Simulation summary

## amorphous SiO2 with a methylated surface, used as a model of SiOCH, having 2.8 Si-CH3 and 1.4 OH per square nanometer, reaction O-H* + Ru(tmm)(CO)3 → O-Ru(CO)3(tmm·H)* (Ru(tmm)(CO)3 = tricarbonyl(trimethylenemethane)ruthenium) at a full inhibitor layer of (dimethylamino)trimethylsilane (bound by SiMe3(NMe2) + H* → SiC3H9* + C2H7N; 0.7 per nm²), 1.45 nm² cell
rev-vdW-DF2//r2SCAN+rVV10 results
remark: not checked against measurements; one patch of a glass that a learned potential made; the slab may have a lower form
transition-state energy (relative to the separated reactants): 1.36 eV
activation barrier (from the adsorbed state): 1.85 eV
shift of the transition-state energy by the inhibitor (inhibited less uninhibited surface, each at its best site): 0.90 eV
reaction energy (from the separated reactants to the adsorbed products): 0.46 eV